Calculated properties

With DFT-r2SCAN, we obtain for KNa4F5 [R-3m] a wavenumber of the lowest-lying optical phonon at the Brillouin zone centre (negative if imaginary) of 81.91 1/cm.

Calculations on FeNi4 [Immm] (-1.5% biaxial strain in the (100) plane) with DFT-PBEsol yield a magnetic moment of 1.01 Bohr magnetons per atom. In the lab, unstrained Fe0.2Ni0.8 (alloy, Fm-3m) shows a saturation moment per atom of 1.04 μB.

Calculations on Cd₂Si [No. 225] with vdW-DF2 yield an elastic stiffness constant C44 of 7.80 GPa, a ν_H of 0.389, a longitudinal acoustic velocity (polycrystalline average) of 2.812 km s⁻¹, a transverse elastic wave velocity in the polycrystal of 1.201 km s⁻¹ and an elastic-constant Debye temperature T_D of 136.4 K.

Calculations on Pt3Se4Te2 [P-3m1] with rVV10 yield a wavenumber of the lowest-lying optical phonon at the Brillouin zone centre (negative if imaginary) of 25.03 1/cm.

Calculations on Bi₃BrO₄ [No. 123] with MACE-MPA-0 (machine-learned potential) yield an enthalpy of formation of -1.39 eV atom⁻¹.

Calculations on calcium fluoride [No. 225] (strained +1.12% in shear between [110] and [001]) with DFT-r2SCAN yield a ⟨d_NN⟩ of 2.346 angstrom, a d_min(F–first shell) of 2.346 angstrom and a distance from fluorine to the furthest atom in its first coordination sphere of 2.364 angstrom.

Calculations on Co₃TaTi₄ [No. 123] with DFT-r2SCAN yield a D(E) averaged from about 0.2 eV below to about 0.2 eV above E_F of 0.995 states/eV per atom.

Calculations on LiAgP2 [C2/m] with sX-LDA yield a computed smallest valence-to-conduction band gap at the same k-point of 1.684 eV.